DFT results

Compound & System & Theory & Remark & Result \\
\hline
SiI$_2$ on Si-precovered (11.8 nm⁻²), Si-terminated Mo$_3$Si(110) & periodic surface cell of 1.35 square nanometres & r²SCAN+rVV10//rev-vdW-DF2 & the same calculation in rev-vdW-DF2 missed its lab check on clean surfaces; the surface itself rearranges; an adsorbed state may be short-lived & E$_{ads}$ (negative if bound) -2.57 eV; ΔΔE_ads vs. clean surface (positive = weaker binding) 0.50 eV \\
SiMe3(NMe2) adsorbed on amorphous Si3N4 with 4.3 F and 4.3 NH per nm² & adsorbed as the whole molecule, 0.86 per square nanometre & ωB97M-V//r²SCAN+rVV10 & not checked against measurements; one small patch, and a learned potential made the glass; the surface is metastable, as it has a lower form & adsorption energy E$_{ads}$ (negative = exothermic) -0.82 eV \\
NiCp(NO) adsorbed on Ni-terminated δ-Ni2Si(100) (axes b < a < c) precovered with 3.8 Cl per nm² & periodic surface cell of 1.05 square nanometres & RPBE//rev-vdW-DF2 & the same calculation in rev-vdW-DF2 missed its lab check on clean surfaces; the layer rearranges into a higher form than its reference, and a lower one may exist; an adsorbate's ring lies on the surface, and has nearly left its metal & E$_{ads}$ (negative if bound) -0.49 eV; ΔΔE_ads vs. clean surface (positive = weaker binding) 0.85 eV \\
CH$_3$-precovered (7.8 nm⁻²), Si-terminated NbSi$_2$(10-12) with adsorbed SiH$_3$N(CH$_3$)$_2$ & periodic surface cell of 1.53 square nanometres & rev-vdW-DF2 & this method missed its lab check on clean surfaces; the surface itself rearranges; may include a further rebuilding of the surface & E$_{ads}$ (negative if bound) -0.36 eV \\
CO-precovered (7.8 nm⁻²), Si-terminated NiSi$_2$(111) with adsorbed SiCl$_4$ & periodic surface cell of 1.15 square nanometres & r²SCAN+rVV10//rev-vdW-DF2 & the same calculation in rev-vdW-DF2 missed its lab check on clean surfaces; an adsorbed state may be short-lived; the layer has a lower arrangement that the search missed; the layer is metastable & E$_{ads}$ (negative if bound) -0.53 eV; ΔΔE_ads vs. clean surface (positive = weaker binding) -0.11 eV \\
SiH$_3$(NiPr$_2$) adsorbate on bixbyite In$_2$O$_3$(111) bearing 3.4 bridging F per nm² from fluorination & adsorbed as the whole molecule, 0.56 per square nanometre & HSE06-D3//r²SCAN+rVV10 & not checked against measurements; at best metastable, as a reacted form is lower in r2SCAN+rVV10; a bond of the surface opens & adsorption energy E$_{ads}$ (negative = exothermic) -1.22 eV \\
CH$_3$OH(ads) on F-precovered Ru(0001) with an F areal density of 11.8 × 10^14 cm⁻² & periodic surface cell of 1.02 square nanometres & rev-vdW-DF2 & this method missed its lab check on clean surfaces & E$_{ads}$ (negative if bound) -1.43 eV; ΔΔE_ads vs. clean surface (positive = weaker binding) -0.67 eV \\
(CH$_3$)$_3$CNH$_2$ adsorbed on a Rh(111) slab already carrying 2.5 Me-amd per nm² & 1.57 nm² cell, Me-amd: N,N'-dimethylacetamidinate & RPBE//rev-vdW-DF2 & the same calculation in rev-vdW-DF2 missed its lab check on clean surfaces & E$_{ads}$ (negative if bound) 1.06 eV \\
SiCl$_2$I$_2$ adsorbate on Mo$_5$Si$_3$(110), Si-terminated & - & r²SCAN+rVV10//rev-vdW-DF2 & the same calculation in rev-vdW-DF2 missed its lab check & E$_{ads}$ (negative if bound) -0.75 eV; formation energy referenced to gas-phase HCl, SiH$_4$, HI and H$_2$ -3.74 eV \\
HNEt2 adsorbed on Ir(111), with a quarter layer of O in fcc hollows (2×2) & adsorbed as the whole molecule, 0.98 per square nanometre & rev-vdW-DF2 & not checked against measurements & adsorption energy E$_{ads}$ (negative = exothermic) -1.56 eV \\
acetylacetone (enol) adsorbed on fluorinated rutile GeO2(110), with 5.6 terminal F and 5.6 bridging F per nm² & coverage 0.93 per nm², intact & HSE06-D3//r²SCAN+rVV10 & not checked against measurements; the gap nearly closes, so it's sensitive to the cell and method; depends on the slab's thickness & adsorption energy E$_{ads}$ (negative = exothermic) -0.54 eV \\
HI on the Si-terminated tetragonal WSi$_2$(112) surface at an initial O coverage of 14.5 atoms/nm² & periodic surface cell of 1.24 square nanometres & r²SCAN+rVV10//rev-vdW-DF2 & the same calculation in rev-vdW-DF2 missed its lab check on clean surfaces; the surface itself rearranges; the layer has a lower arrangement that the search missed; may include a further rebuilding of the surface & E$_{ads}$ (negative if bound) -0.43 eV \\